DFT results

HfN₃Ti₂ (I4/mmm) / DFT (PBEsol) / c33 571.5 GPa / c44 146.1 GPa / intraband plasma frequency ωp (isotropic average) 6.759 eV / free-carrier plasma energy in the ab plane 7.820 eV / c-axis unscreened plasma energy 3.838 eV / ρ × λ (directional average) 7.697 10⁻¹⁶ Ω m²
InMg₃ (P6₃/mmc) / DFT (PBEsol) / c33 61.49 GPa / c44 10.27 GPa / maximum zone-centre vibrational frequency of the computational cell 245.3 cm-1 / νH 0.355 / polycrystalline P-wave velocity 4.149 km/s / S-wave velocity of the polycrystalline material 1.969 km/s